First-principles data

- Ba2SnGe5 (space group Amm2): r2SCAN (remark: doubtful: it includes the strain energy of another functional's geometry) mixing enthalpy with respect to P63/mmc BaSn3 and P63/mmc BaGe3 19.36 meV per atom